Compound	Symmetry	Method	Remark	Formation enthalpy [eV atom⁻¹]
RbRe₂O₆	Fd3̄m	DFT-PBEsol	-	-1.67
Na₂CuSbO₄	P6̄m2	PBE+D4	doubtful: it includes the strain energy of another functional's geometry	-1.10
MgAl	P-6m2	MACE-MPA-0 (machine-learned potential)	-	0.04
Hf₂CoCu	P4/mmm	DFT-PBEsol	-	-0.25
SnGeO4	P-421m	DFT (LDA)	doubtful: it includes the strain energy of another functional's geometry	-1.98
Zr₂As₂S	P6₃/mmc	DFT-PBEsol	-	-0.87
MnPtGa	F4̄3m	DFT-PBEsol	not the ground state	-0.20
Ni3Au	Pm-3m	AM05	-	0.14
GaAlO3	R3	DFT-PBE	doubtful: it includes the strain energy of another functional's geometry	-2.33
HfTi₂VS₈	Pmmm	DFT-PBE	-	-1.10
CaCo2O4	Cmcm	DFT (LDA)	-	-1.86
CdNi₂S₂O₁₀	Fddd	PBE+U	-	-1.52